Task: estimate the r2SCAN result for orthorhombic Ca1 Cr1 O4 in Imma, No. 74.
Answer: density 3.100 g/cm³, mean distance to the nearest neighbour 1.771 Å, lattice constant a 5.677 Å, lattice constant b 7.641 Å, lattice constant c 7.710 Å and mean distance from the Ca site to its 12 nearest neighbours 2.871 Å
When Ca1 Cr1 O4 (I41/amd) is measured, the density is 3.12 g/cm³.